Calculated properties

formula, symmetry, system, functional, remark, result
Hf₂SnS₅Se, P3m1, -1.5% biaxial strain in the (0001) plane, r2SCAN+D3(BJ), -, effective mass of electrons 0.48 m₀
V₃SbRh₁₂, Im3̄m, -, DFT-r2SCAN, -, atomic volume 13.9 Å^3/atom
Sc₄SnTe₃, Pm3̄m, on the lattice of Sc4GeTe3, DFT-PBEsol, -, average nearest-neighbor distance 2.861 Å; ⟨d⟩ from the Sn site to its 6 NNs 2.861 Å
Y5Ti3N8, R-3m, -1.6% uniaxial strain along [1-100], r2SCAN+SOC, -, average DOS within approximately ±0.4 eV of the Fermi level 0.271 states/eV per atom
Cr6Ni3Pt, Amm2, at 8 GPa, SevenNet-l3i5 (machine-learned potential), -, atomic volume 11.3 Å^3/atom
CuVO₃, Im3̄, +1.6% biaxial strain in the (111) plane, r2SCAN-L, -, average DOS within approximately ±0.4 eV of the Fermi level 0.565 states/eV per atom
Ti₂Pt₃Ni₃, Pmmm, -, EAM (force field), -, compression modulus 186 GPa
CsCoS2, Immm, -2.25% biaxial strain in the (100) plane, PBEsol+DMFT, -, highest long-lived on-site d-electron moment in the paramagnetic (PM) phase 0.665 Bohr magnetons; maximum equal-time d-shell moment 1.660 Bohr magnetons; quasiparticle mass enhancement factor m*/mb 1.654
Ge2Sn3ZnO6, P4mm, at 0.5 GPa, GW (G0W0@r2SCAN), -, calculated Eg (direct) 1.804 eV
Li2HgSnS2Te2, Ama2, -, TASK, doubtful: the gap is so narrow that the bands may be crossed or inverted, calculated band-gap energy 0.13 eV
YCu₂AlGa, I4mm, -, SevenNet-l3i5 (machine-learned potential), -, atomic volume 17.4 Å^3/atom
Y6ScInN8, P2/m, -0.5% biaxial strain in the (100) plane, PET-MAD-S 1.6 (machine-learned potential), -, energy difference ΔE with respect to the unstrained lattice 0.709 meV/atom; average in-plane stress (σxx + σyy)/2 (tensile > 0) -1.640 GPa